Compound; Space group; System; Method; Result
PbSn2Si5; P-42m; -2.25% uniaxial strain along [001], other dimensions held; DFT (PBEsol); lowest ω_opt(Γ) (< 0 if imaginary) 47.15 1/cm
MoHgF6; R-3m; -; DFT (PBEsol); lowest ω_opt(Γ) (< 0 if imaginary) 15.35 1/cm
Cu2Ni3Y; P6/mmm; +1.5% biaxial strain in the (0001) plane; hybrid DFT (HSE06); lowest ω_opt(Γ) (< 0 if imaginary) 45.20 1/cm
tetragonal potassium niobate; -; -3% uniaxial strain along [001]; PET-MAD-S 1.6 (machine-learned potential); lowest ω_opt(Γ) (< 0 if imaginary) -175.6 1/cm
Al3Ga3P2Sb4; P3m1; -1.5% uniaxial strain along [11-20]; DFT (PBEsol); lowest ω_opt(Γ) (< 0 if imaginary) 29.67 1/cm
Ag3Pt; Pm-3m; at 8 GPa; DFT (r2SCAN); lowest ω_opt(Γ) (< 0 if imaginary) 124.2 1/cm
ZrHfS2Te2; P-3m1; +1.5% biaxial strain in the (0001) plane; r²SCAN+rVV10; lowest ω_opt(Γ) (< 0 if imaginary) 24.93 1/cm
CoRhFeSi; F-43m; +2% uniaxial strain along [001]; MACE-MPA-0 (machine-learned potential); lowest ω_opt(Γ) (< 0 if imaginary) 166.3 1/cm
In2Rh; Cmc21; -3% uniaxial strain along [001]; hybrid DFT (HSE06); lowest ω_opt(Γ) (< 0 if imaginary) 31.33 1/cm
Ni5InTe; P4/mmm; -; DFT (PBEsol); "lowest ω_opt(Γ) (< 0 if imaginary) 98.32 1/cm; ρph(300 K) in the ab plane 21.50 μΩ·cm; phonon-limited resistivity along the c axis at 300 K 14.07 μΩ·cm; λep 0.228; mean free path of electrons at 300 K 7.902 nm"
CuBa2O3; Immm; -1% uniaxial strain along [001]; DFT (r2SCAN); lowest ω_opt(Γ) (< 0 if imaginary) 89.30 1/cm
PtBaSi3; I4mm; -; hybrid DFT (HSE06); lowest ω_opt(Γ) (< 0 if imaginary) 119.9 1/cm